Simulation summary

Si, Feᵢ–Zn_Si complex, charge 0, spin 2, about Cs symmetry, nucleus: Si with 4 Si at 2.36 to 2.41 Å and 1 Fe at 2.75 Å, 2.75 Å from the atom with the most spin by DD-PBE0 on HSE06 geometries -> Voronoi spin population of the atom 0.032 electrons
quartz (SiO₂) (P3₂21), Pb_Si, charge +1, spin 1/2, about C1 symmetry, nucleus: Si with 4 O at 1.58 to 1.70 Å, 1.7 Å from the atom with the most spin by DD-PBE0 on HSE06 geometries (remark: HSE06, which gave the structure, may spread the hole too far) -> Voronoi spin population of the atom -0.013 electrons
beta-Si₃N₄, C_N–C_N complex, charge -1, spin 1/2, on the N site with 3 Si at a mean 1.73 Å and the N site with 3 Si at a mean 1.73 Å, about C3h symmetry, nucleus: Si with 4 N at 1.73 to 1.74 Å, 4.35 Å from the atom with the most spin, mean of 6 alike by PBEsol on HSE06 geometries (remark: this charge is never the stable one) -> Voronoi spin population of the atom 0.001 electrons
4H-SiC (P6₃mc), F_C, 4H polytype, charge 0, spin 1/2, on the quasi-cubic site of C, about Cs symmetry, nucleus: Si with 4 C at 1.87 to 1.89 Å, 3.33 Å from the atom with the most spin by PBEsol on HSE06 geometries -> Voronoi spin population of the atom 0.019 electrons
InGaZnO₄ (P2/m), V_In–Hf_In complex, Ga and Zn ordered in rows, charge -1, spin 1/2, on the In site with 6 O at a mean 2.19 Å and the In site with 6 O at a mean 2.19 Å, about C1 symmetry, nucleus: Hf with 6 O at 1.96 to 2.25 Å, part of the defect, 5.24 Å from the atom with the most spin by DFT-HSE06 -> Voronoi spin population of the atom 0.000 electrons
monoclinic HfO₂ (P2₁/c), Si_Hf, charge +1, spin 1/2, about C1 symmetry, nucleus: Hf with 7 O at 2.05 to 2.23 Å, 2.19 Å from the atom with the most spin by DD-PBE0 on HSE06 geometries -> Voronoi spin population of the atom -0.005 electrons
rutile SnO₂ (P4₂/mnm), Mg_Sn, charge 0, spin 1, about C2v symmetry, nucleus: Sn with 6 O at 1.99 to 2.18 Å, 2.18 Å from the atom with the most spin, mean of 2 alike by DFT-HSE06 -> Voronoi spin population of the atom -0.006 electrons, s-orbital spin population in the atom's PAW sphere -0.003 electrons, N_p↑ − N_p↓ in the atom's PAW sphere -0.006 electrons, integrated d spin density inside the atomic PAW sphere -0.003 electrons, f-projected spin magnetization within the atom's PAW sphere 0.001 electrons
zinc-blende SiGe (F-43m), vacancy of Ge, an ordered alloy, charge -3, spin 1/2, about C2v symmetry, nucleus: Si with 4 Ge at 2.40 to 2.43 Å, 4.32 Å from the atom with the most spin, mean of 4 alike by PBEsol on HSE06 geometries (remark: a lower, rearranged state exists; the state is in doubt) -> Voronoi spin population of the atom 0.017 electrons
α-Al₂O₃, La_Al, charge +1, spin 1/2, about C1 symmetry, nucleus: La with 10 O at 2.14 to 3.05 Å, part of the defect, 4.12 Å from the atom with the most spin by DD-PBE0 on HSE06 geometries -> Voronoi spin population of the atom 0.028 electrons
Si2N2O (Cmc21), Al on Si's site next to interstitial H, charge -1, spin 1/2, about C1 symmetry, nucleus: Si with 1 O at 1.64 Å and 3 N at 1.68 to 1.74 Å, 3.1 Å from the atom with the most spin by DD-PBE0 on HSE06 geometries (remark: this charge is never the stable one) -> Voronoi spin population of the atom 0.001 electrons